PBEsol run on Hf₁₂ZrN₇ (R-3, #148) finished: bulk modulus = 188 GPa
r2SCAN+rVV10 run on Tm₂TeS₂ (Immm, #71) (remark: 4f moments left out) finished: magnetization M = 0.00 μB/atom
r2SCAN, against HSE06's band edges run on ordered PbZr₀.₆₂₅Ti₀.₃₇₅O₃ (Pm, #6), Tl_Pb finished: donor level below the CBM = 2.61 eV, acceptor level above the VBM = 1.01 eV, deepest defect level measured from the nearest band edge = 1.01 eV, defect-related photoluminescence (PL) peak energy = 1.78 eV, classical energy barrier to non-radiative capture at the defect = 0.76 eV
r2SCAN+rVV10 run on BaAl₅ (P6/mmm, #191), (21-30) surface plane finished: surface energy γ = 0.93 J/m2